First-principles data

At the hybrid DFT (HSE06) level, Mg2Zn2SO3 (Cm) (remark: doubtful: it includes the strain energy of another functional's geometry) shows a formation energy referenced to the Cm phases of MgZnS2 and MgZnO2 of 51.66 meV atom⁻¹.